Task: estimate the GGA-PBEsol result for HfZrSe4 [I-4m2] (at 4.5 GPa).
Answer: length of lattice vector a 5.203 Å, lattice constant c 10.19 Å, crystallographic density D_x 7.048 g cm⁻³, mean nearest-neighbor separation 2.603 Å, shortest Hf–neighbor distance in the first coordination shell 2.603 Å and longest Hf–X distance (X = first-shell neighbor) 2.603 Å

Task: estimate the r²SCAN+D3(BJ) result for Mo1 Se4 W1 [P-6m2, No. 187] ((0001) biaxial strain, ε = +2%).
Answer: length of lattice vector a 3.368 Å, lattice constant c 12.92 Å, crystallographic density D_x 7.789 g cm⁻³, mean nearest-neighbor separation 2.543 Å, shortest W–neighbor distance in the first coordination shell 2.545 Å and longest W–X distance (X = first-shell neighbor) 2.545 Å

Q: What does rev-vdW-DF2 give for Mo1 Nb3 Se8 [Pmm2, No. 25] ((010) biaxial strain, ε = +1.5%)?
A: The length of lattice vector a is 3.468 Å, the b lattice parameter is 12.68 Å, the lattice constant c is 6.011 Å, the crystallographic density D_x is 6.322 g cm⁻³, the mean nearest-neighbor separation is 2.591 Å and the shortest Mo–neighbor distance in the first coordination shell is 2.566 Å.

Task: estimate the GGA-PBEsol result for Al1 Cr1 N2 Ti4 [P-6m2, No. 187].
Answer: length of lattice vector a 2.934 Å, lattice constant c 13.42 Å, crystallographic density D_x 4.954 g cm⁻³, mean nearest-neighbor separation 2.234 Å, shortest Cr–neighbor distance in the first coordination shell 2.711 Å and longest Cr–X distance (X = first-shell neighbor) 2.934 Å